O vacancy defect near the interface of an amorphous Al₂O₃ film with a β-Ga₂O₃(2̄01) substrate, 6.0 Å into the β-Ga2O3 from interface 2, total charge +1, reaction: H in the O vacancy → the vacancy + H on a nearby anion by r2SCAN + harmonic transition-state theory (remark: one path at one site in one model; only H's modes are counted; no tunnelling; not checked against measurements) → hydrogen/deuterium rate ratio of the forward reaction at 125 °C 1.7, hydrogen/deuterium rate ratio of the forward reaction at 400 °C 1.5, hydrogen/deuterium rate ratio of the back reaction at 125 °C 4.0, hydrogen/deuterium rate ratio of the back reaction at 400 °C 2.4
an In dangling bond (backed by two P and one O) near the interface of Al2O3 on In-terminated InP(001), 0.5 Å into the InP from interface 1, the upper cation-terminated (001) face of InP against Al2O3, total charge 0, reaction: In• + HCl → In-Cl + H by r2SCAN + harmonic transition-state theory (remark: one path at one site in one model; the released atom ends up bonded, not free; a higher saddle may be missing; only H's modes are counted; no tunnelling; not checked against measurements) → hydrogen/deuterium rate ratio of the forward reaction at 125 °C 1.6, hydrogen/deuterium rate ratio of the forward reaction at 400 °C 1.5
threefold-coordinated Si atom with one dangling bond and three Si neighbours, near the interface between HfO₂ and Si(001), 0.7 Å into the Si from interface 2, the lower (001) face of Si against HfO2, total charge 0, reaction: Si-Cl + H2O → Si-OH + HCl by r2SCAN + harmonic transition-state theory (remark: one path at one site in one model; an end point may not be fully relaxed; more than one step, with one saddle converged; only H's modes are counted, with one too many at the saddle; no tunnelling; not checked against measurements) → hydrogen/deuterium rate ratio of the forward reaction at 125 °C 1.4, hydrogen/deuterium rate ratio of the forward reaction at 400 °C 1.2
regular Al–O bond near the interface between amorphous Si₃N₄ and amorphous Al₂O₃ on top of it, 1.1 Å into the amorphous Al2O3 from interface 1, total charge 0, reaction: Al-O + H2 → Al-H + H-O by r2SCAN + harmonic transition-state theory (remark: one path at one site in one model; only H's modes are counted, with one too many at the saddle; no tunnelling; not checked against measurements) → hydrogen/deuterium rate ratio of the forward reaction at 125 °C 0.9, hydrogen/deuterium rate ratio of the forward reaction at 400 °C 1.1, hydrogen/deuterium rate ratio of the back reaction at 125 °C 1.4, hydrogen/deuterium rate ratio of the back reaction at 400 °C 1.2
O vacancy near the interface between monoclinic HfO₂(001) and amorphous SiO₂, HfO₂ on top, 5.9 Å into the monoclinic HfO2 from interface 2, total charge +1, reaction: H in the O vacancy → the vacancy + H on a nearby anion by r2SCAN + harmonic transition-state theory (remark: one path at one site in one model; only H's modes are counted, with one too many at the saddle; no tunnelling; not checked against measurements) → hydrogen/deuterium rate ratio of the forward reaction at 125 °C 0.4, hydrogen/deuterium rate ratio of the forward reaction at 400 °C 0.6
non-defective Si-O bond near the SiO₂-on-4H-SiC interface (polar faces, model 3), 0.2 Å into the amorphous SiO2 from interface 1, the Si face, (0001), of 4H-SiC against SiO2, total charge 0, reaction: Si-O + H2 → Si-H + H-O by r2SCAN + harmonic transition-state theory (remark: one path at one site in one model; only H's modes are counted; no tunnelling; not checked against measurements) → hydrogen/deuterium rate ratio of the forward reaction at 125 °C 1.7, hydrogen/deuterium rate ratio of the forward reaction at 400 °C 1.9, hydrogen/deuterium rate ratio of the back reaction at 125 °C 4.1, hydrogen/deuterium rate ratio of the back reaction at 400 °C 2.6
an O vacancy near the interface of SiO2 on Si(001) (model 2), 1.4 Å into the Si from interface 1, total charge 0, reaction: Si-Si + HCl → Si-Cl + H-Si by r2SCAN + harmonic transition-state theory (remark: one path at one site in one model; may include a change elsewhere in the stack; only H's modes are counted; no tunnelling; not checked against measurements) → hydrogen/deuterium rate ratio of the forward reaction at 125 °C 2.9, hydrogen/deuterium rate ratio of the forward reaction at 400 °C 2.1, hydrogen/deuterium rate ratio of the back reaction at 125 °C 2.6, hydrogen/deuterium rate ratio of the back reaction at 400 °C 1.8
near-interface V_O, SiO₂ on Si-strained Si₀.₇₅Ge₀.₂₅(001), 5.7 Å into the amorphous SiO2 from interface 1, total charge 0, reaction: Si-Si + HCl → Si-Cl + H-Si by r2SCAN + harmonic transition-state theory (remark: one path at one site in one model; an end point may not be fully relaxed; may include a change elsewhere in the stack; more than one step, with one saddle converged; the reactants have a lower arrangement; only H's modes are counted; no tunnelling; not checked against measurements) → hydrogen/deuterium rate ratio of the forward reaction at 125 °C 2.4, hydrogen/deuterium rate ratio of the forward reaction at 400 °C 1.9
O vacancy close to the interface of a HfO₂/SiO₂ gate stack on Si₀.₇₅Ge₀.₂₅(001) biaxially strained to match Si, 0.3 Å into the Si0.75Ge0.25 from interface 1, the upper (001) face of Si0.75Ge0.25 against SiO2, total charge 0, reaction: Si-Si + H2 → Si-H + H-Si by r2SCAN + harmonic transition-state theory (remark: one path at one site in one model; only H's modes are counted; no tunnelling; not checked against measurements) → hydrogen/deuterium rate ratio of the forward reaction at 125 °C 2.7, hydrogen/deuterium rate ratio of the forward reaction at 400 °C 2.2, hydrogen/deuterium rate ratio of the back reaction at 125 °C 2.6, hydrogen/deuterium rate ratio of the back reaction at 400 °C 1.9
N vacancy near the interface of Si₃N₄ on the polar faces of Al₀.₂₅Ga₀.₇₅N, 5.3 Å into the amorphous Si3N4 from interface 2, the N face, (000-1), of Al0.25Ga0.75N against Si3N4, total charge +2, reaction: H in the N vacancy → the vacancy + H on a nearby anion by r2SCAN + harmonic transition-state theory (remark: one path at one site in one model; a route with other bond changes is lower; only H's modes are counted; no tunnelling; not checked against measurements) → hydrogen/deuterium rate ratio of the forward reaction at 125 °C 2.0, hydrogen/deuterium rate ratio of the forward reaction at 400 °C 1.6
O vacancy in the near-interface region of Al-doped HfO₂/SiO₂ on Si(001), 0.2 Å into the amorphous HfO2 from interface 3, the second interface of SiO2 with HfO2, total charge 0, reaction: the O vacancy + H2 → 2 H on its cations by r2SCAN + harmonic transition-state theory (remark: one path at one site in one model; may include a change elsewhere in the stack; only H's modes are counted; no tunnelling; not checked against measurements) → hydrogen/deuterium rate ratio of the forward reaction at 125 °C 2.5, hydrogen/deuterium rate ratio of the forward reaction at 400 °C 2.1, hydrogen/deuterium rate ratio of the back reaction at 125 °C 2.0, hydrogen/deuterium rate ratio of the back reaction at 400 °C 1.7
a Si dangling bond (backed by three Si) near the interface of Al2O3 on Si(001), 0.5 Å into the Si from interface 2, the lower (001) face of Si against Al2O3, total charge 0, reaction: Si-H + H′2 → Si-H′ + HH′ by r2SCAN + harmonic transition-state theory (remark: one path at one site in one model; only H's modes are counted; no tunnelling; the same calculation in HSE06 missed its lab check) → hydrogen/deuterium rate ratio of the forward reaction at 125 °C 2.7, hydrogen/deuterium rate ratio of the forward reaction at 400 °C 2.3, hydrogen/deuterium rate ratio of the back reaction at 125 °C 2.8, hydrogen/deuterium rate ratio of the back reaction at 400 °C 2.3